Calculated properties

Formula	Symmetry	System	Functional	Mean density of states in a window of roughly ±0.2 eV centred on EF [states/eV per atom]
MgSc2Zn	Fm-3m	(110) surface, 4.8 Å film	BEEF-vdW	1.312